First-principles data

Calculations on CoIr<sub>8</sub>Rh<sub>2</sub> [C2/m] with PET-OMat-S (machine-learned potential) yield a formation enthalpy of 0.0 eV/atom.
Calculations on In substituting for Si (next to 9 Si, 4 Ti and 1 W) in Ti3WSi8 [C222] (1 in 16) with PBEsol yield an electronic density of states near the Fermi level (within about 0.4 eV) of 0.327 states/eV per atom.